Calculated properties

Sc₂PdAg(1 1 0) surface in P4/mmm, 7.0 Å thick film by r2SCAN+D3(BJ)-ATM (remark: doubtful: the k-mesh, or the interpolation on it, may be too coarse) => DOS near EF (about ±0.2 eV) 0.809 states/eV per atom
Ca₄Cu₂S₅O in C2/m by r2SCAN (remark: doubtful: the cell and its end members may not have kept one structure) => E_mix (ref. Ca₂CuO₃ and Ca₂CuS₃, both Immm) 22.71 meV atom⁻¹
Ni₂Se₃(101̄1) surface in R3̄c, 10.0 Å thick film by HSE06 => E_vac − EF 5.52 eV
W₃SiO₈ in C222 by PBEsol => mass per unit volume 9.257 g/cm^3, nearest-neighbor distance averaged over all atoms 1.849 Å, lattice parameter a 5.498 Å, unit-cell edge length b 8.305 Å, cell length c 5.560 Å, average distance d_avg from W to the 6 nearest atoms 2.024 Å